Calculated properties

compound  symmetry  case  theory  remark  result
LaIrSi3  I4mm, no. 107  under biaxial strain of -2% in the (001) plane  DFT (PBEsol)  -  product of resistivity and electron mean free path along the c direction 20.41 10⁻¹⁶ Ω m²; strain-induced change in total energy 10.61 meV per atom; avg. in-plane stress (+ = tension) -4.932 GPa
AgCuIn3  P3m1, no. 156  -  DFT (PBEsol)  -  product of resistivity and electron mean free path along the c direction 9.979 10⁻¹⁶ Ω m²
ZrTa2C3  P-3m1  -  DFT (PBEsol)  -  product of resistivity and electron mean free path along the c direction 9.777 10⁻¹⁶ Ω m²
L12 Ni3Ge  -  uniaxial [111] strain of +1.6%  DFT (PBEsol)  -  product of resistivity and electron mean free path along the c direction 27.25 10⁻¹⁶ Ω m²; strain-induced change in total energy 2.631 meV per atom; uniaxial normal stress (compression negative) 4.720 GPa
rhombohedral Sb  -  -  PBE+D4  doubtful  product of resistivity and electron mean free path along the c direction 107.9 10⁻¹⁶ Ω m²
TiAl  P-3m1, no. 164  superlattice period 2 + 2  r2SCAN meta-GGA  -  product of resistivity and electron mean free path along the c direction 31.97 10⁻¹⁶ Ω m²
PtCu  P-6m2, no. 187  -  DFT (PBEsol)  -  product of resistivity and electron mean free path along the c direction 12.32 10⁻¹⁶ Ω m²
Ti2Cd  I4/mmm, no. 139  under biaxial strain of +0.8% in the (001) plane  DFT (PBEsol)  -  product of resistivity and electron mean free path along the c direction 22.42 10⁻¹⁶ Ω m²; strain-induced change in total energy 1.155 meV per atom; avg. in-plane stress (+ = tension) 1.198 GPa
hexagonal WC  -  -  DFT (PBE)  -  product of resistivity and electron mean free path along the c direction 30.08 10⁻¹⁶ Ω m²
VN  P-62m  -  DFT (PBEsol)  -  product of resistivity and electron mean free path along the c direction 23.46 10⁻¹⁶ Ω m²
LaAl2Ge2  P-3m1  +1% uniaxial strain along [0001]  r2SCAN meta-GGA  -  product of resistivity and electron mean free path along the c direction 68.75 10⁻¹⁶ Ω m²; strain-induced change in total energy 0.691 meV per atom; uniaxial normal stress (compression negative) 0.868 GPa
L12 TiPd3  Pm-3m, no. 221  uniaxial [001] strain of -1.6%  DFT (PBEsol)  -  product of resistivity and electron mean free path along the c direction 32.02 10⁻¹⁶ Ω m²; strain-induced change in total energy 2.081 meV per atom; uniaxial normal stress (compression negative) -2.962 GPa
antiperovskite Ni3CdN  -  under biaxial strain of +1% in the (001) plane  DFT (PBEsol)  -  product of resistivity and electron mean free path along the c direction 13.24 10⁻¹⁶ Ω m²; strain-induced change in total energy 2.400 meV per atom; avg. in-plane stress (+ = tension) 3.358 GPa
rutile-type RuO2  -  -  DFT (PBEsol)  -  product of resistivity and electron mean free path along the c direction 10.99 10⁻¹⁶ Ω m²
rock-salt ScAs  Fm-3m  +2.4% biaxial strain in the (001) plane, other dimensions held  DFT (PBE)  -  product of resistivity and electron mean free path along the c direction 40.07 10⁻¹⁶ Ω m²
TaTi2C3  P-3m1  on the lattice of ZrTi2C3  DFT (PBEsol)  -  product of resistivity and electron mean free path along the c direction 11.79 10⁻¹⁶ Ω m²
Ni2C  I4/mcm  on the lattice of Ni2B  DFT (PBEsol)  -  product of resistivity and electron mean free path along the c direction 20.14 10⁻¹⁶ Ω m²
SrPd5  P6/mmm, no. 191  -  DFT (PBEsol)  -  product of resistivity and electron mean free path along the c direction 6.981 10⁻¹⁶ Ω m²
ordered Hf0.5Ti0.5N  P4/mmm, no. 123  superlattice period 1 + 1  DFT (PBE)  -  product of resistivity and electron mean free path along the c direction 6.221 10⁻¹⁶ Ω m²
Nb2WCN2  P-6m2  -  r2SCAN meta-GGA  -  product of resistivity and electron mean free path along the c direction 274.1 10⁻¹⁶ Ω m²
LiCd2P2  I4/mmm, no. 139  -  DFT (PBEsol)  -  product of resistivity and electron mean free path along the c direction 6.865 10⁻¹⁶ Ω m²
Sc2Co  I4/mcm, no. 140  -  r2SCAN meta-GGA  -  product of resistivity and electron mean free path along the c direction 24.29 10⁻¹⁶ Ω m²
hexagonal close-packed Mg  -  -  r2SCAN meta-GGA  -  product of resistivity and electron mean free path along the c direction 9.672 10⁻¹⁶ Ω m²
Pd2AuAgSn  P3m1, no. 156  -  r2SCAN meta-GGA  -  product of resistivity and electron mean free path along the c direction 14.37 10⁻¹⁶ Ω m²
Na2Au  I4/mcm  -  DFT (PBEsol)  -  product of resistivity and electron mean free path along the c direction 8.912 10⁻¹⁶ Ω m²
TiMoN  I41md, no. 109  at the lattice parameters of TiMoC  DFT (PBEsol)  -  product of resistivity and electron mean free path along the c direction 15.02 10⁻¹⁶ Ω m²
NiAgCu2  I4/mmm  -  r2SCAN meta-GGA  -  product of resistivity and electron mean free path along the c direction 7.869 10⁻¹⁶ Ω m²
Hf2Ni  I4/mcm  -  DFT (PBEsol)  -  product of resistivity and electron mean free path along the c direction 19.33 10⁻¹⁶ Ω m²
OsO2  P42/mnm  +3% biaxial strain in the (001) plane, other dimensions held  r2SCAN meta-GGA  -  product of resistivity and electron mean free path along the c direction 19.11 10⁻¹⁶ Ω m²; strain-induced change in total energy 35.27 meV per atom; avg. in-plane stress (+ = tension) 16.66 GPa
CaSi2  I41/amd, no. 141  -  DFT (PBEsol)  -  product of resistivity and electron mean free path along the c direction 30.45 10⁻¹⁶ Ω m²
hcp Y  P63/mmc, no. 194  -  r2SCAN meta-GGA  -  product of resistivity and electron mean free path along the c direction 6.391 10⁻¹⁶ Ω m²
NaAlGe  P4/nmm, no. 129  -  DFT (PBEsol)  -  product of resistivity and electron mean free path along the c direction 473.1 10⁻¹⁶ Ω m²